With HSE, we obtain for rhombohedral YLiAu₄ in No. 160 (on the lattice of YPdAu4) a DOS near EF (about ±0.2 eV) of 0.372 states/eV per atom.

With r2SCAN+rVV10, we obtain for CaZr2Ru2 in I4/mmm a formation energy per atom of -0.2 eV/atom.

Calculations on 2H delafossite CuAlO₂ with PBEsol+DMFT yield a largest persistent d-electron local moment in the paramagnet of 0.004 Bohr magnetons and a largest equal-time local magnetic moment of any d shell of 0.365 Bohr magnetons.

Calculations on WMoPt2 in P4/mmm with PET-OMat-S (machine-learned potential) yield a G_VRH of 138.3 GPa, a Hill Young's modulus EH of 354.4 GPa, a single-crystal elastic constant C11 of 515.5 GPa, a single-crystal elastic constant C12 of 92.23 GPa, a single-crystal elastic constant C13 of 195.4 GPa and a single-crystal elastic constant C33 of 435.2 GPa.

Calculations on 2H-NbSe₂ with HSE (remark: doubtful: it includes the strain energy of another functional's geometry) yield a formation energy per atom of -1.0 eV/atom.

With r2SCAN+D3(BJ)-ATM, we obtain for hexagonal BaZnOS in No. 186 (remark: without LO-TO splitting) a maximum zone-center phonon frequency (no LO-TO splitting) of 612 cm-1.

Experiment gives unstrained Pb3O4 (minium, P42/mbc) a refractive index of 2.4 (at 589 nm). Calculations on orthorhombic Pb₃O₄ in No. 55 (-0.75% biaxial strain in the (100) plane) with r²SCAN yield a min. optical phonon freq. at Γ (imag. as negative) of 31.59 cm-1, a one-third of the trace of the high-frequency dielectric tensor of 5.925 and a directionally averaged long-wavelength refractive index of 2.434.

Calculations on orthorhombic MgPt₃O₆ in No. 65 with r²SCAN yield a lattice constant a of 7.102 Å, a length of lattice vector b of 9.922 Å, a length of lattice vector c of 3.196 Å, a ρ_calc of 10.41 g/cm³ and an average nearest-neighbor distance of 2.017 Å.

Calculations on CaZn2As2 in P-3m1 with GGA-PBEsol yield a min. optical phonon freq. at Γ (imag. as negative) of 60.95 cm-1, a lattice thermal conductivity at 300 K, averaged over x, y and z of 4.497 W/m·K, a κph(300 K) perpendicular to the c axis of 5.274 W/m·K, a c-axis component of the lattice thermal conductivity tensor at 300 K of 2.943 W/m·K and a lattice thermal conductivity (κxx + κyy + κzz)/3 at 300 K with one isotope per element of 4.541 W/m·K.

Measurements on WSi2 (hexagonal, P6222) find a band gap of 0.4 eV (film, resistivity vs temperature). Calculations on C40 WSi₂ (+1.6% uniaxial strain along [11-20], other dimensions held) with SCAN yield a theoretical E_gap of 0.2 eV.

With PET-OMat-S (machine-learned potential), we obtain for rhombohedral WPd₄ in No. 166 a V/N of 15 Å³ per atom.

With LDA, we obtain for Zr2TiS2Se4 in P3m1 a DOS near EF (about ±0.2 eV) of 0.215 states/eV per atom.

Calculations on Co2N in Pnnm (+3.6% shear strain between [001] and [100]) with r²SCAN yield a theoretical E_gap of 0.0 eV.

With HSE, we obtain for RhSn2 in Fm-3m (-1% biaxial strain in the (001) plane) a DOS near EF (about ±0.2 eV) of 0.307 states/eV per atom, an average electron speed at the Fermi level of 9.964 10⁵ m/s, a ΔE vs. the undeformed cell of 2.510 meV per atom and a mean in-plane normal stress in the tension-positive convention of -1.830 GPa.

Calculations on Zr2Ge2TeSe in P4mm with MACE-MPA-0 (machine-learned potential) (remark: doubtful: it relaxed to a cell whose proportions differ from the given one's by over 8%) yield a V/N of 20 Å³ per atom.

Calculations on tetragonal Y₂BiO₂ in No. 139 with MACE-MPA-0 (machine-learned potential) (remark: without LO-TO splitting) yield a maximum zone-center phonon frequency (no LO-TO splitting) of 500 cm-1.

With B3PW91, we obtain for LaScGeO5 in C2/c a theoretical E_gap of 5.9 eV.

Calculations on GaAl2PAs2 in P3m1 (+1.2% biaxial strain in the (0001) plane) with GGA-PBEsol yield a theoretical minimum direct band gap of 1.200 eV.

With rVV10, we obtain for monoclinic SbAsSe₃ in No. 12 (remark: doubtful: the gap is so narrow that the bands may be inverted) a hole effective mass mh* harmonically averaged over directions of 0.207 m0.

Calculations on Sc2RuIn in P4/mmm with SG4 yield a formation energy per atom of -0.6 eV/atom.

With r2SCAN+D3(BJ), we obtain for monoclinic CsRbYInO₄ in No. 10 a static dielectric constant ε0 of 14.

Calculations on tetragonal Mo₃GeSi₂ in No. 123 with PET-MAD-S 1.6 (machine-learned potential) yield a K0 of 196 GPa.

With GGA-PBEsol, we obtain for monoclinic Sc₂SiGeO₇ in No. 8 (-1.5% biaxial strain in the (001) plane) (remark: without LO-TO splitting) a maximum zone-center phonon frequency (no LO-TO splitting) of 1074 cm-1.

With r²SCAN, we obtain for cubic Hf₄PdPt₃Ge₄ in No. 215 (on the lattice of Ti4PdPt3Ge4) a min. optical phonon freq. at Γ (imag. as negative) of 105.3 cm-1.